MnFe7 (P2/m), +2% biaxial strain in the (001) plane
functional: MEAM (force field)
E_strained − E_unstrained: 8.894 meV atom⁻¹
mean in-plane normal stress in the tension-positive convention: 5.866 GPa

Hf2ZrSSe5 (P3m1, No. 156), under biaxial strain of +1.6% in the (0001) plane, other dimensions fixed
functional: LDA
E_strained − E_unstrained: 5.234 meV atom⁻¹
mean in-plane normal stress in the tension-positive convention: 2.290 GPa

MgZnO2 (P3m1), +1.5% uniaxial strain along [0001]
functional: rigid-ion Morse (force field)
E_strained − E_unstrained: 0.625 meV atom⁻¹
stress along the uniaxial loading direction (positive for tension): 1.198 GPa

Ga2AlPAs2 (Pm, No. 6), biaxially strained by +2% in the (001) plane
functional: SevenNet-0 (machine-learned potential)
E_strained − E_unstrained: 7.058 meV atom⁻¹
mean in-plane normal stress in the tension-positive convention: 2.431 GPa

ScSbSe2Te, freestanding sheet, both in-plane lattice constants changed by +0.5%
functional: PET-OMat-S+D3(BJ) (machine-learned potential)
E_strained − E_unstrained: 0.339 meV atom⁻¹
mean normal membrane stress (tension positive): 0.393 N/m

ordered HgS0.5Se0.5 (Cm, No. 8), under biaxial strain of +2.4% in the (010) plane, other dimensions fixed
functional: Stillinger-Weber (force field)
E_strained − E_unstrained: 12.30 meV atom⁻¹
mean in-plane normal stress in the tension-positive convention: 2.962 GPa

In3PAsSb (Imm2, No. 44), biaxially strained by +0.75% in the (100) plane
functional: AM05
E_strained − E_unstrained: 1.001 meV atom⁻¹
mean in-plane normal stress in the tension-positive convention: 0.723 GPa

InGaO3 (R3c), -1.5% biaxial strain in the (11-20) plane
functional: PET-MAD-S 1.6+D3(BJ) (machine-learned potential)
E_strained − E_unstrained: 4.860 meV atom⁻¹
mean in-plane normal stress in the tension-positive convention: -4.953 GPa

HfSnO4 (Cmmm, No. 65), biaxially strained by +2% in the (001) plane
functional: PET-OMat-S (machine-learned potential)
E_strained − E_unstrained: 9.385 meV atom⁻¹
mean in-plane normal stress in the tension-positive convention: 5.745 GPa

ordered CuGa0.5Al0.5O2 (P-3m1, No. 164), biaxially strained by +2% in the (0001) plane
functional: SevenNet-l3i5 (machine-learned potential)
E_strained − E_unstrained: 7.105 meV atom⁻¹
mean in-plane normal stress in the tension-positive convention: 5.115 GPa

GeSi2O6 (C222), +0.5% uniaxial strain along [010]
functional: PBE
E_strained − E_unstrained: 0.074 meV atom⁻¹
stress along the uniaxial loading direction (positive for tension): 0.406 GPa

HfSSe (P3m1, No. 156), under biaxial strain of +1% in the (0001) plane, other dimensions fixed
functional: LDA
E_strained − E_unstrained: 2.360 meV atom⁻¹
mean in-plane normal stress in the tension-positive convention: 1.693 GPa

LaYAl2O6 (R32), -1.2% biaxial strain in the (0001) plane
functional: MACE-MPA-0 (machine-learned potential)
E_strained − E_unstrained: 4.426 meV atom⁻¹
mean in-plane normal stress in the tension-positive convention: -5.532 GPa

Mg2ZnO3 (P-3m1, No. 164), +3% uniaxial strain parallel to [0001]
functional: SevenNet-0 (machine-learned potential)
E_strained − E_unstrained: 6.611 meV atom⁻¹
stress along the uniaxial loading direction (positive for tension): 7.380 GPa

HfW3Mo2N6 (C2/m), -3.6% biaxial strain in the (001) plane
functional: SevenNet-0 (machine-learned potential)
E_strained − E_unstrained: 76.11 meV atom⁻¹
mean in-plane normal stress in the tension-positive convention: -35.17 GPa

YSc2N3 (I4/mmm, No. 139), biaxially strained by +0.8% in the (001) plane
functional: r2SCAN
E_strained − E_unstrained: 1.765 meV atom⁻¹
mean in-plane normal stress in the tension-positive convention: 3.110 GPa